First-principles data

cubic La₂CuTiO₆ (space group Fm3̄m, No. 225); DFT-PBEsol; energy of formation -2.81 eV per atom
monoclinic ordered Sn₀.₇₅Si₀.₂₅O₂ (space group P2/m, No. 10); DFT-PBE (remark: doubtful: it includes the strain energy of another functional's geometry); energy of formation -1.61 eV per atom
monoclinic HfNbN₂ (space group C2/m, No. 12), C2/m order; DFT (r2SCAN); energy of formation -1.63 eV per atom
Cs6MnFeO5 (space group Cm); PBE+U; energy of formation -1.45 eV per atom
WMo3Se8 (space group P-6m2); DFT-PBE (remark: doubtful: it includes the strain energy of another functional's geometry); energy of formation -0.63 eV per atom
Mg2Cu3O5 (space group Imm2); BLYP (remark: doubtful: it includes the strain energy of another functional's geometry); energy of formation -1.40 eV per atom
trigonal TaTi₂C₃ (space group P3̄m1, No. 164); DFT-PBEsol; energy of formation -0.88 eV per atom
orthorhombic SnZnO₂ (space group Cmc2₁, No. 36); rev-vdW-DF2; energy of formation -1.32 eV per atom